First-principles data

formula & symmetry & system & theory & remark & result \\
\hline
Sr2Pd2In3 & C2/m & Cd substituting for In (4-fold site), 1 in 12 & r2SCAN+SOC & - & density of electronic states g(E) within roughly 0.4 eV on either side of the Fermi level 0.479 states/eV per atom \\
BaSr3Cu2 & C2/m & Pd substituting for Cu (site 2 of 2), 1 in 12 & HISS & - & density of electronic states g(E) within roughly 0.4 eV on either side of the Fermi level 0.703 states/eV per atom \\
Au3Cu & Pm-3m & Pd substituting for Cu, 6.25% Pd & r2SCAN & - & density of electronic states g(E) within roughly 0.4 eV on either side of the Fermi level 0.257 states/eV per atom \\
SnSi3C2Ge2 & P3m1 & - & r2SCAN & - & density of electronic states g(E) within roughly 0.4 eV on either side of the Fermi level 0.099 states/eV per atom \\
orthorhombic Ba2ZnSi3 & Fmmm & copper atom occupying a zinc lattice site (CuZn), 1-in-4 replacement & LDA & - & density of electronic states g(E) within roughly 0.4 eV on either side of the Fermi level 0.431 states/eV per atom \\
IrIn2 & I4/mcm & - & LDA & - & density of electronic states g(E) within roughly 0.4 eV on either side of the Fermi level 0.527 states/eV per atom \\
V11Ru & C2/m & Hf substituting for V (site 3 of 5), 1 in 22 & LDA & - & density of electronic states g(E) within roughly 0.4 eV on either side of the Fermi level 1.315 states/eV per atom \\
cubic HfNbCr4 & F-43m & - & optB86b-vdW & - & density of electronic states g(E) within roughly 0.4 eV on either side of the Fermi level 0.836 states/eV per atom \\
monoclinic Sr2Cr3As2O2 & C2 & silicon atom occupying an arsenic lattice site (SiAs), 1-in-8 replacement & r2SCAN & - & density of electronic states g(E) within roughly 0.4 eV on either side of the Fermi level 0.323 states/eV per atom; spin polarisation in the vicinity of the Fermi level 17.69 %; total spin magnetic moment of the cell 12.91 μ_B; largest on-site spin moment 3.245 μ_B \\
L12 TiPt3 & - & - & TASK & - & density of electronic states g(E) within roughly 0.4 eV on either side of the Fermi level 0.581 states/eV per atom \\
trigonal HfB2 & P-3m1 & - & N12 & - & density of electronic states g(E) within roughly 0.4 eV on either side of the Fermi level 0.093 states/eV per atom \\
orthorhombic Sr5Pd2In & Fmmm & - & PBEsol & - & density of electronic states g(E) within roughly 0.4 eV on either side of the Fermi level 0.575 states/eV per atom \\
2H-NbS2 & - & arsenic atom occupying a sulfur lattice site (AsS), 1-in-16 replacement & MS-B86bl & doubtful: the cells may differ in a second way, such as a distortion that only some of them made, so their differences needn't come from the stated change & density of electronic states g(E) within roughly 0.4 eV on either side of the Fermi level 0.592 states/eV per atom \\
trigonal ordered MoVS2.5Te1.5 & P3m1 & - & rVV10 & - & density of electronic states g(E) within roughly 0.4 eV on either side of the Fermi level 0.436 states/eV per atom; spin polarisation in the vicinity of the Fermi level -20.00 %; largest on-site spin moment 0.724 μ_B \\
tetragonal Ba2MnZn2As2O2 & I4/mmm & neutral barium antisite on the manganese site (BaMn), 36 atoms per supercell & r2SCAN & - & density of electronic states g(E) within roughly 0.4 eV on either side of the Fermi level 0.098 states/eV per atom; spin polarisation in the vicinity of the Fermi level -47.52 %; total spin magnetic moment of the cell 13.65 μ_B; largest on-site spin moment 3.839 μ_B \\
hexagonal Sc3P2Bi & P63/mmc & neutral scandium antisite on the bismuth site (ScBi), 36 atoms per supercell & PBEsol & - & density of electronic states g(E) within roughly 0.4 eV on either side of the Fermi level 0.455 states/eV per atom \\
Au2Ag3 & I4/mmm & Zn substituting for Ag (next to 4 Ag and 8 Au), 1 in 15 & HSE06 & - & density of electronic states g(E) within roughly 0.4 eV on either side of the Fermi level 0.213 states/eV per atom \\
RhAl3 & Cmcm & - & SOGGA11 & - & density of electronic states g(E) within roughly 0.4 eV on either side of the Fermi level 0.208 states/eV per atom \\
hexagonal Ta2CN & P-6m2 & - & OFR2 & - & density of electronic states g(E) within roughly 0.4 eV on either side of the Fermi level 0.510 states/eV per atom \\
monoclinic Ta2WGe3Si3 & C2 & - & optB88-vdW & - & density of electronic states g(E) within roughly 0.4 eV on either side of the Fermi level 0.301 states/eV per atom \\
TaSnS2Se2 & P-3m1 & Sb substituting for S, 1 in 8 & PBEsol & - & density of electronic states g(E) within roughly 0.4 eV on either side of the Fermi level 0.377 states/eV per atom \\
ZrTiNbN3 & C2/c & neutral Zr-on-Nb antisite, 36-atom cell & HSE06 & - & density of electronic states g(E) within roughly 0.4 eV on either side of the Fermi level 0.318 states/eV per atom \\
Pt12SiGe3 & Cm & - & r2SCAN & - & density of electronic states g(E) within roughly 0.4 eV on either side of the Fermi level 0.325 states/eV per atom; excess enthalpy over a mechanical mixture of C2/m Pt3Si and C2/m Pt3Ge 2.833 meV atom⁻¹ \\
FeAl3Si2 & Pbcn & Ge substituting for Al (10-fold site), 1 in 12 & LDA & doubtful & density of electronic states g(E) within roughly 0.4 eV on either side of the Fermi level 0.255 states/eV per atom \\
Mg2YCu2Ge2 & R-3m & Sb substituting for Ge, 1 in 8 & HSE06 & - & density of electronic states g(E) within roughly 0.4 eV on either side of the Fermi level 0.189 states/eV per atom \\
tetragonal NaAlSi & P4/nmm & gallium atom occupying a silicon lattice site (GaSi), 1-in-8 replacement & BLYP & - & density of electronic states g(E) within roughly 0.4 eV on either side of the Fermi level 0.164 states/eV per atom \\
ZrPS & C2/m & - & LAK & - & density of electronic states g(E) within roughly 0.4 eV on either side of the Fermi level 0.146 states/eV per atom \\
hexagonal HfCoSn & P-62c & neutral tin antisite on the cobalt site (SnCo) (10-fold site), 36 atoms per supercell & WC & - & density of electronic states g(E) within roughly 0.4 eV on either side of the Fermi level 0.441 states/eV per atom \\
rhombohedral Y3Pd2 & R-3 & zirconium atom occupying an yttrium lattice site (ZrY) (10-fold site), 1-in-18 replacement & SG4 & - & density of electronic states g(E) within roughly 0.4 eV on either side of the Fermi level 1.037 states/eV per atom \\
orthorhombic BaPd4B & Pnma & neutral palladium interstitial (Pd_i), 24 atoms per supercell & r2SCAN+rVV10 & - & density of electronic states g(E) within roughly 0.4 eV on either side of the Fermi level 0.275 states/eV per atom \\
Cu6Zn5Ge & P2/m & - & BEEF-vdW & - & density of electronic states g(E) within roughly 0.4 eV on either side of the Fermi level 0.258 states/eV per atom \\
rutile-type RuO2 & - & - & PBEsol & - & density of electronic states g(E) within roughly 0.4 eV on either side of the Fermi level 0.681 states/eV per atom \\